First-principles data

alpha-cristobalite germanium dioxide, biaxially strained by +1.2% in the (001) plane by GGA-PBEsol → E_strain 0.254 meV per atom, mean in-plane normal stress in the tension-positive convention 0.521 GPa
hexagonal Co₂Al₅ (P6₃/mmc, no. 194), (0001) in-plane biaxial strain of +3%, no out-of-plane cell relaxation by EAM (force field) → E_strain 11.70 meV per atom, mean in-plane normal stress in the tension-positive convention 4.659 GPa
monoclinic LiCuAg₆O₄ (C2, no. 5), biaxially strained by -1% in the (010) plane by MACE-MPA-0+D3(BJ) (machine-learned potential) (remark: doubtful) → E_strain 0.811 meV per atom, mean in-plane normal stress in the tension-positive convention -0.922 GPa
double perovskite MgPb₂TeO₆ (Fm-3m, no. 225), biaxially strained by +0.75% in the (001) plane by r²SCAN → E_strain 1.038 meV per atom, mean in-plane normal stress in the tension-positive convention 1.720 GPa
CaTiO2Te (P3m1), +4.5% shear strain between [0001] and [1-100] by SevenNet-0 (machine-learned potential) → E_strain 3.522 meV per atom, shear stress component 1.524 GPa
α-BaSnP₂O₈, +2.4% axial strain along [001] at fixed cross-section by DFT-LDA (remark: doubtful: it includes the strain energy of another functional's geometry) → E_strain 6.281 meV per atom
C-type scandium oxide, [001]–[110] shear strain: +2.25% by rigid-ion Morse (force field) → E_strain 1.907 meV per atom, shear stress component 2.252 GPa
rhombohedral Na₂HfMoO₆ (R3, no. 146), +1.5% uniaxial strain parallel to [1-100] by GGA-PBEsol → E_strain 0.607 meV per atom, σ (uniaxial, tension positive) 2.392 GPa
trigonal ordered Mg₀.₁₂₅Cd₀.₃₇₅Zn₀.₅O (P3m1, no. 156), biaxially strained by +0.75% in the (0001) plane by CHGNet 0.3.0 (machine-learned potential) → E_strain 0.688 meV per atom, mean in-plane normal stress in the tension-positive convention 0.977 GPa
cristobalite-type boron arsenate, biaxially strained by +2% in the (110) plane by DFT-LDA → E_strain 3.600 meV per atom, mean in-plane normal stress in the tension-positive convention 2.578 GPa
monoclinic ordered Sn₁.₅Ge₀.₅SiN₄ (Pm, no. 6), biaxially strained by +0.8% in the (010) plane by PBE+D3(BJ) → E_strain 1.751 meV per atom, mean in-plane normal stress in the tension-positive convention 2.393 GPa
monoclinic Rb₂N₂O₃Se₂S (Pm, no. 6), biaxially strained by +1.6% in the (001) plane by GGA-PBEsol → E_strain 0.294 meV per atom, mean in-plane normal stress in the tension-positive convention 0.257 GPa
hexagonal zinc telluride (ZnTe) (P6₃mc, no. 186), (0001) in-plane biaxial strain of +2%, no out-of-plane cell relaxation by DFT-LDA → E_strain 8.009 meV per atom, mean in-plane normal stress in the tension-positive convention 2.196 GPa
tetragonal calcium fluoride (CaF₂) (P4₂/mnm, no. 136), biaxially strained by +1.2% in the (001) plane by r²SCAN → E_strain 0.976 meV per atom, mean in-plane normal stress in the tension-positive convention 1.274 GPa
orthorhombic Nb₃ZrO₈ (Cmmm, no. 65), biaxially strained by +2.4% in the (010) plane by SevenNet-l3i5 (machine-learned potential) → E_strain 18.44 meV per atom, mean in-plane normal stress in the tension-positive convention 11.58 GPa
monoclinic ordered Ge₀.₁₈₇₅Si₀.₈₁₂₅ (Cm, no. 8), biaxially strained by -1.6% in the (001) plane by Tersoff (force field) → E_strain 5.635 meV per atom, mean in-plane normal stress in the tension-positive convention -2.799 GPa
cubic Sc₆InSnC₂ (Fm-3m, no. 225), +2% axial strain along [110] at fixed cross-section by MACE-MPA-0 (machine-learned potential) → E_strain 4.791 meV per atom, σ (uniaxial, tension positive) 4.032 GPa
orthorhombic ordered Ba₀.₅Sr₀.₅ZrO₃ (Pmm2, no. 25), +2.4% uniaxial strain parallel to [001] by rigid-ion Morse (force field) (remark: doubtful) → E_strain 8.506 meV per atom, σ (uniaxial, tension positive) 7.445 GPa
trigonal NbWTa₂S₃Te₃Se₂ (P3m1, no. 156), (0001) in-plane biaxial strain of -3%, no out-of-plane cell relaxation by rVV10 (remark: doubtful) → E_strain 23.96 meV per atom
calcite-type ScBO3 (R-3c), +1.2% shear strain between [0001] and [1-100] by GGA-PBEsol → E_strain 0.347 meV per atom, shear stress component 0.932 GPa
CdF2, sheet, +2% biaxial strain in its plane by PET-OMat-S (machine-learned potential) → E_strain 5.080 meV per atom, avg. in-plane σ2D (tension > 0) 1.090 N/m
orthorhombic iron monoantimonide (FeSb) (Cmcm, no. 63), (001) in-plane biaxial strain of +1%, no out-of-plane cell relaxation by PET-OMat-S (machine-learned potential) → E_strain 1.682 meV per atom, mean in-plane normal stress in the tension-positive convention 1.501 GPa
rhombohedral MgZn₃SnO₆ (R3m, no. 160), -1% uniaxial strain parallel to [1-100] by GGA-PBE → E_strain 0.485 meV per atom, σ (uniaxial, tension positive) -1.193 GPa
orthorhombic barium monogermanide (BaGe) (Cmcm, no. 63), +2% axial strain along [100] at fixed cross-section by PET-MAD-S 1.6 (machine-learned potential) → E_strain 3.313 meV per atom, σ (uniaxial, tension positive) 1.567 GPa
tetragonal NaW₇ (P-4m2, no. 115), (110) in-plane biaxial strain of +3%, no out-of-plane cell relaxation by GGA-PBE (remark: doubtful) → E_strain 41.51 meV per atom
HT-lithium cobalt oxide, +1.5% axial strain along [0001] at fixed cross-section by vdW-DF-cx → E_strain 1.267 meV per atom, σ (uniaxial, tension positive) 3.243 GPa
trigonal ordered In₀.₂₅Ga₀.₇₅Se₀.₆₂₅S₀.₃₇₅ (P3m1, no. 156), biaxially strained by -1.5% in the (0001) plane by r2SCAN+D3(BJ) → E_strain 4.530 meV per atom, mean in-plane normal stress in the tension-positive convention -1.931 GPa
cubic Fe₅Co₃ (Im-3m, no. 229), biaxially strained by -1.5% in the (111) plane by EAM (force field) → E_strain 6.563 meV per atom, mean in-plane normal stress in the tension-positive convention -6.262 GPa
tetragonal MoGeSi (I4mm, no. 107), biaxially strained by +1.5% in the (001) plane by PET-OMat-S (machine-learned potential) → E_strain 7.970 meV per atom, mean in-plane normal stress in the tension-positive convention 5.813 GPa
trigonal Bi₆TeSe₅ (P3m1, no. 156), biaxially strained by -1% in the (0001) plane by PET-OMat-S+D3(BJ) (machine-learned potential) → E_strain 0.943 meV per atom, mean in-plane normal stress in the tension-positive convention -0.512 GPa
tetragonal NaMgAs (P4/nmm, no. 129), biaxially strained by -0.75% in the (001) plane by WC → E_strain 0.616 meV per atom, mean in-plane normal stress in the tension-positive convention -0.589 GPa
orthorhombic ordered In₀.₅Ga₀.₅As₀.₅Sb₀.₅ (Pmm2, no. 25), (100) in-plane biaxial strain of +2.4%, no out-of-plane cell relaxation by PET-MAD-S 1.6 (machine-learned potential) → E_strain 12.25 meV per atom, mean in-plane normal stress in the tension-positive convention 2.726 GPa